Ru7Mo in P-6m2, P_i center; r²SCAN; Eb of one added P atom -2.33 eV; volume change on inserting one P atom 17.8 Å^3; change in the cell's net magnetic moment due to a single phosphorus interstitial 0.00 Bohr magnetons
SnGa2Te in I-42d; HSE06+D3; E_form -0.15 eV atom⁻¹
Zn4Cu2Sr9O14 in C2/m; HSE; E_form -2.21 eV atom⁻¹
DyNd3 in P63/mmc, (30-31) face; r2SCAN+rVV10; vacuum work function 3.12 eV
Ba3YCr4P8O32 in C2; r2SCAN+U; shear modulus G 43 GPa; modulus of elasticity 107 GPa
Zn2CoTeO6 in R3; r2SCAN+U; site magnetic moment (max.) 2.58 Bohr magnetons; saturation magnetic polarisation Js 0.00 T; E(lowest non-FM order) − E(FM) -1 meV per magnetic atom
CdZnGe2P4 in I-4; r2SCAN+rVV10; ρ 4.43 g/cm^3; energy relative to competing phases 12 meV per atom; E_coh per atom 3.37 eV atom⁻¹
ordered In0.5GaAl0.5O3 in Cm; r²SCAN; electronic part of the relative permittivity (εel) 3.65; min ω_opt(Γ) 104 cm-1; ω_max(Γ) with LO–TO splitting 793 cm-1
Sc8Mg48CuLi7O64 in I4/mmm; r²SCAN; ρ 3.68 g/cm^3; energy relative to competing phases 33 meV per atom; E_coh per atom 5.42 eV atom⁻¹
HfTe in P-6m2; r²SCAN; V/N 23.4 Å^3/atom
K2GeSe4 in P21/c; r2SCAN+rVV10; ρ 3.73 g/cm^3; energy relative to competing phases -19 meV per atom; E_coh per atom 3.27 eV atom⁻¹; vs lab value: K2GeSe4 (monoclinic): density 3.65 g/cm³ (X-ray density)
PdPr2BaO5 in P4/mbm; r²SCAN; ρ 7.28 g/cm^3; energy relative to competing phases -36 meV per atom